{"compound": "orthorhombic SnAgCa2", "space_group": "Amm2, no. 38", "system": "+2.4% (100) biaxial strain, out-of-plane dimension fixed", "method": "DFT (PBEsol)", "remark": "doubtful: the k-mesh, or the interpolation on it, may be too coarse", "density of states within about 0.2 eV of the Fermi level [states/eV per atom]": 0.570, "mean Fermi velocity [10⁵ m/s]": 4.200}